Simulation summary

Within binary-encounter-Bethe (BEB) theory on Hartree-Fock orbitals with an ωB97M-V threshold, gaseous BBr3 (name: boron tribromide) (remark: not checked against measurements) is found to have a total electron impact ionisation cross-section at 12 eV of 0.254 Å², a total electron impact ionisation cross-section at 15 eV of 2.15 Å², a total electron impact ionisation cross-section at 20 eV of 5.56 Å², a total electron impact ionisation cross-section at 30 eV of 9.68 Å², a total electron impact ionisation cross-section at 50 eV of 12.6 Å² and a total electron impact ionisation cross-section at 70 eV of 12.9 Å².

Within HSE06 (relaxed in HSE06), a substitutional chlorine impurity (Cl_O) in low-density (4.75 g cm⁻³) amorphous InGaZnO4 (at an O site originally bonded to Zn at 2.06 Å, In at 2.07 Å, In at 2.09 Å) (remark: a learned potential made the glass; not checked against measurements; one site in one model) is found to have a reaction energy for filling the oxygen vacancy with ½Cl2 (charge state 0 → +1, Fermi level at the CBM, negative if favorable) of -1.35 eV and a reaction energy for filling the oxygen vacancy with ½Cl2 (charge state +2 → +1, Fermi level at the CBM, negative if favorable) of -2.65 eV.

The reaction HBr(g) → HBr(surface, split or whole) on initially bare AlN(10-10), after adsorbing 6.5 HBr per nm² (0.93 nm² cell) was studied in rev-vdW-DF2//r2SCAN+rVV10 (remark: not checked against measurements), where its cumulative average reaction energy up to this coverage, starting from zero equals -2.82 eV and its avg. reaction energy, initial coverage 4.3 nm⁻², final coverage as stated equals -1.81 eV.

An In atom (bonded to 5 O; 3.95 Å from the defect) at an O vacancy holding one H (charge +1; as H on metal; the missing O was bonded to 3 In; nearest metals In at 2.0 Å, In at 2.1 Å, In at 2.2 Å, In at 3.7 Å and In at 3.7 Å) in amorphous ternary oxide containing indium and gallium in a mole ratio of 3 to 1 was studied in DFT-r2SCAN (remark: not checked against measurements; a learned potential made the glass; without the cell's charged background, about 0.2 eV higher per unit of positive charge; with the core hole its sign may differ), where its initial-state indium 1s core-electron binding energy minus its mean value in the film without defects equals 0.10 eV and its initial-state In 1s core-level binding energy shift relative to the same atom in the defect-free structure equals 0.07 eV.

the gas-phase reaction WCl5(OiPr) → WCl5 + OiPr was studied in a collision-limit estimate on ωB97M-V//PBE0-D3(BJ) (remark: not checked against measurements; unsure, as CCSD(T) disagrees; spin-orbit coupling is treated only roughly), where its upper limit of log10 k∞ (k∞ in s⁻¹) at 200 °C equals -9.3, its upper limit of log10 k∞ (k∞ in s⁻¹) at 300 °C equals -4.3 and its upper limit of log10 k∞ (k∞ in s⁻¹) at 400 °C equals -0.9.

a stack of α-In2Se3 (fourfold side up), α-In2Se3 (fourfold side down) and α-In2Se3 (fourfold side down) (bottom to top) in AcBbA CbBaC AbBcA stacking (sites lettered from the bottom, anions in capitals) was studied in optB86b-vdW (remark: not checked against measurements; rough, as the gap is nearly or fully closed), where its E_VBM − E_vac (top side) equals -6.441 eV and its conduction-band minimum (CBM) measured from the upper-surface vacuum level equals -6.518 eV.

Within r2SCAN-D4//ωB97X-D3(BJ), the reaction MgH(OH)(g) + e⁻ → Mg(OH)⁺(g) + H⁻(g) + e⁻ (remark: not checked against measurements) is found to have a 0 K thermochemical limit for the reaction of 9.63 eV.

Within PBEsol on rescaled r2SCAN geometries, a free-standing 0.45 nm diameter [111] nanowire of Al (space group Fm-3m) (7 atoms per repeat) (remark: not checked against measurements) is found to have an energy ΔE above the bulk crystalline phase (T = 0 K) of 1.185 eV atom⁻¹ and an excess energy per unit nominal surface area at 0 K of 1.33 J/m2.

Within DFT-PBEsol, wz-GaN alloyed with As at an anion fraction of 8.33% (stress-free, Ga48N44As4 cell) (remark: not checked against measurements) is found to have a c-axis longitudinal acoustic velocity with piezoelectric stiffening of 7.58 km/s.

CO adsorbate on the (101) surface of α-cristobalite SiO2 bearing 2.4 Me3SiO– and 2.4 OH groups per nm² (coverage 0.61 per nm², intact) was studied in r2SCAN+rVV10 (remark: one of several forms of this termination), where its net Bader charge of the adsorbate equals 0.01 e and its ΔE_vac on adsorption equals -0.04 eV.

Within ωB97M-V/SMD//B3LYP-D4 with no outer waters, the aqueous equilibrium [RhCl5(H2O)]²⁻ + Cl⁻ ⇌ [RhCl6]³⁻ + H2O (remark: this method missed its lab check; the method's mean absolute error on like measurements is 8.1 log units) is found to have a binding constant expressed as log10 K at 25 °C of -1.9 and a ΔrG° at 25 °C of 10.7 kJ mol⁻¹.

H interstitial in a metal–insulator–metal stack of amorphous SiO2 with Pt(111) electrodes (10.4 Å from the electrode's outer plane at interface 1, in the amorphous SiO2, 9.9×10¹³ per cm²) was studied in LAK (remark: one site in one model; a lone defect's would differ; includes a false magnetism of the electrode; only one void was searched; not checked against measurements), where its formation energy at the metal gate Fermi level, chemical potential from H2 molecules equals 1.42 eV.

Within r2SCAN molecular dynamics, one impact of a neutral 15 eV He atom on bare (100) face of W (incident along the normal, on a line that passes 1.08 Å from W at the top and 1.44 Å from W 1.5 Å below the top, slab at 0 K, depths below the host's highest atom, negative above it) (remark: one trajectory, not a mean) is found to have a depth coordinate of the projectile at time 0.5 fs of -3.32 Å, a depth coordinate of the projectile at time 2.9 fs of -2.67 Å, a depth coordinate of the projectile at time 5.3 fs of -2.02 Å, a depth coordinate of the projectile at time 7.8 fs of -1.37 Å, a depth coordinate of the projectile at time 10.5 fs of -0.74 Å and a depth coordinate of the projectile at time 13.6 fs of -0.22 Å.

a shorted MIM structure with TiN(001) plates and a (001)-oriented P4mm KNbO3 insulator (17 cation planes thick, ending in KO, rock-salt TiN strained to fit the film, abrupt single-domain model, polarity named as it started) was studied in LDA on r2SCAN+rVV10 geometries (remark: not checked against measurements; the electrode is strained by up to 6.0%; the film lost most of its polarization as it relaxed; carriers spilled into the film in r2SCAN+rVV10, so barriers and fields reflect a pinned band edge, not the interface; rough, as the potential in the film isn't linear), where its internal electric field along the film normal (positive along the polarization) equals 0.0 MV/cm.

the gas-phase dissociative ionization e⁻ + 4-MeC6H4NH2 → C6H6N⁺ (SMILES Nc1cc[c]cc1) + CH3 + 2 e⁻ (parent molecule: 4-methylaniline) was studied in ωB97M-V//ωB97X-D3(BJ), where its 0 K thermochemical limit for the reaction equals 12.02 eV.

Within DFT-HSE06, interstitial H in a non-crystalline In-Ga-Zn mixed oxide (In:Ga:Zn = 5:1:6 by moles of metal) (remark: a learned potential made the glass; not checked against measurements; in r2SCAN it would probably ionise first at some sites) is found to have a standard deviation over sites of the lowest single-hop migration barrier for H moving between metal atoms, charge state -1 of 0.37 eV.

the gas-phase dissociation SiH3F → SiH3 + F was studied in PBE0-D3(BJ)//ωB97X-D3(BJ) (remark: not checked against measurements), where its bond cleavage energy at 0 K equals 6.17 eV.

Within ωB97M-V//ωB97X-D3(BJ), the gas-phase dissociative electron attachment e⁻ + SnMe(NMe2)2 → SnMe(NMe2)⁻ + NMe2 (remark: not checked against measurements) is found to have a 0 K thermochemical limit for the reaction of 0.57 eV.

The reaction Cl(g) + H* → HCl(g) (abstraction by a radical) at a surface Ge atom on Ge(111)-H surface (1.25 nm² cell) was studied in r2SCAN+rVV10, where its ZPE contribution to the surface reaction barrier Ea, referenced to the adsorbed reactant equals -0.07 eV, its ZPE(TS) − ZPE(separated reactants) equals -0.04 eV, its zero-point vibrational energy (ZPVE) correction to the adsorption energy of the reactant before it reacts equals 0.03 eV and its zero-point vibrational contribution to the energy of reaction, from isolated reactants to isolated products equals -0.03 eV.

the reaction CH2C(C)CH* → CH2CC* + CH* on Al-terminated RuAl(100) precovered with 1.9 tmm per nm² (1.07 nm² cell, tmm: trimethylenemethane) was studied in harmonic transition-state theory on r2SCAN+rVV10//rev-vdW-DF2 (remark: the same calculation in rev-vdW-DF2 missed its lab check on clean surfaces' barriers; the barrier may be far too high, as the path may not begin at the reactant's lowest pose), where its 200 °C forward rate constant, log10(k/s⁻¹) equals 1.4, its 300 °C forward rate constant, log10(k/s⁻¹) equals 3.6, its 400 °C forward rate constant, log10(k/s⁻¹) equals 5.0 and its common logarithm of the rate constant of the back reaction in s⁻¹ per site, at 300 °C and unit coverages equals 2.4.

Within r2SCAN+rVV10, the intralayer S interstitial in freestanding monolayer 2H-WS2 under 2% biaxial tensile strain (remark: the same atoms are lower as another defect; such values missed their lab check) is found to have a (0/+1) charge transition level above the VBM of 0.09 eV, a (0/+1) charge transition level below the CBM of 1.38 eV and a Fermi-level position of the +1/0 charge-state transition, with the vacuum level as zero of -5.73 eV.

Within HSE06 on r2SCAN geometries, an O atom (bonded to 2 In and 2 Ga; 3.77 Å from the defect) at interstitial H (charge -1; as H on metal; nearest metals Zn at 1.6 Å, Ga at 1.9 Å, Zn at 2.3 Å, Ga at 2.8 Å and Ga at 3.0 Å) in amorphous In-Ga-Zn oxide (In:Ga:Zn = 2:3:1) (remark: such values missed their lab check; a learned potential made the glass; usually not the lowest form at this charge) is found to have a ¹⁷O quadrupolar coupling constant C_Q of -2.58 MHz.

Within DFT-r2SCAN, Ce-doped m-HfO2 (P21/c), 6.25 cat% Ce (clamped to the polar phase's (001) plane at +2% biaxial strain, in its own lowest orientation, one quasi-random Hf30Ce2O64 cell) (remark: not checked against measurements) is found to have a ΔE relative to the polar Pca2_1 film of -78.8 meV per formula unit.

a free pair of neutral argon and indium atoms (lowest electronic state found, relative to the separate atoms) was studied in scalar-relativistic r2SCAN (remark: not checked against measurements), where its V(r = 2 Å) equals 3.739 eV, its V(r = 2.2 Å) equals 1.861 eV, its V(r = 2.4 Å) equals 0.919 eV, its V(r = 2.6 Å) equals 0.440 eV, its V(r = 2.8 Å) equals 0.197 eV and its V(r = 3 Å) equals 0.076 eV.

Within DFT-r2SCAN, an O atom (bonded to 1 In, 1 Ga and 2 Zn; 3.98 Å from the defect) at interstitial H (charge -1; as a hydroxyl; nearest metals Zn at 2.4 Å, Zn at 2.5 Å, Zn at 2.6 Å, In at 2.8 Å and Zn at 3.1 Å) in amorphous In-Ga-Zn oxide (In:Ga:Zn = 1:1:2) (remark: such values missed their lab check; a learned potential made the glass; it may ionize in a larger cell; metals trap two of the electrons, and in HSE06 such forms are almost never as stable as charge +1) is found to have a ¹⁷O quadrupolar coupling constant C_Q of 1.48 MHz and an EFG asymmetry parameter η of 0.19.

Within scalar-relativistic ωB97M-V, a free pair of neutral helium and krypton atoms (lowest electronic state found, head-on collision, by centre-of-mass energy) (remark: the same calculation in r2SCAN missed its lab check on noble gases' repulsion below 80 eV) is found to have a minimum approach distance at an energy of 1000 eV of 0.2413 Å and a minimum approach distance at an energy of 3000 eV of 0.1377 Å.

Within PBE0-D3(BJ) on r2SCAN+rVV10 geometries, one CO2 molecule in phosphosilicate glass with one P to eight Si (modelled as Si32P4O74) (at one cell's lowest site, centred 2.64 Å from the nearest atom of the undisturbed glass, closest contact C to O 2.68 Å) (remark: not checked against measurements; the glass is a bond-switching model) is found to have a solution energy E_sol (gas-phase reference, negative = bound) of -0.40 eV.

Within r2SCAN+rVV10, a 4-atom Ni nanocluster on Ru(0001) with O occupying 25% of the hcp hollows in a (2×2) superstructure (remark: the slab's magnetism may be an artefact; this method missed its lab check; reactions weren't searched for, so a lower one may exist) is found to have a relative energy of the surface-bond-cleaving geometry versus the lowest-lying intact geometry of -0.47 eV.

Within transition-state theory on rev-vdW-DF2//r2SCAN+rVV10, the etch step (*Si)2(*SiH)Si(OH) + HF(g) → (*Si)(*SiH)SiF(OH) + *SiH (HF breaking the Si-Si back bond) on Si(100)-(2×1), with one OH and one H on each dimer, and every OH on the same side of the row (1.18 nm² cell) (remark: r2SCAN+rVV10 missed its lab check on barriers) is found to have a log10(rate/s⁻¹) per free site, from the gas at 1 Torr and 250 °C of -6.1, a log10(rate/s⁻¹) per free site, from the gas at 1 Torr and 600 °C of -2.3, a log10 of the rate coefficient in s⁻¹ for crossing the activation barrier from the adsorbed state, 25 °C of -13.7, a log10 of the rate coefficient in s⁻¹ for crossing the activation barrier from the adsorbed state, 250 °C of -2.1 and a log10 of the rate coefficient in s⁻¹ for crossing the activation barrier from the adsorbed state, 600 °C of 4.0.

Within rev-vdW-DF2//r2SCAN+rVV10, ZrCl4 adsorbed on germanium (100)-(2×1) terminated with one H per dimer atom (coverage 0.78 per nm², intact) (remark: not checked against measurements) is found to have an adsorption energy (negative if bound) of -0.48 eV.

A Zn atom (bonded to 4 O; to 3 O without the defect; 2.80 Å from the defect) at an O vacancy holding one H (charge +1; as H on metal; the missing O was bonded to 1 In and 3 Zn; nearest metals Zn at 1.9 Å, In at 2.1 Å, Zn at 2.3 Å, Zn at 2.8 Å and Zn at 3.2 Å) in amorphous ternary oxide containing indium and zinc in a mole ratio of 1 to 3 was studied in HSE06 on r2SCAN geometries (remark: such values missed their lab check; a learned potential made the glass), where its ⁶⁷Zn quadrupolar coupling constant C_Q equals -37.0 MHz.

A Li substitutional on Hf in ferroelectric orthorhombic hafnium(IV) oxide was studied in DD-RSH-CAM, where its (0/+1) charge transition level above the VBM equals 1.62 eV, its (0/+1) charge transition level below the CBM equals 5.48 eV, its (−1/0) charge transition level above the VBM equals 1.89 eV, its (−1/0) charge transition level below the CBM equals 5.21 eV, its (−3/−1) charge transition level above the VBM equals 2.50 eV and its (−3/−1) charge transition level below the CBM equals 4.61 eV.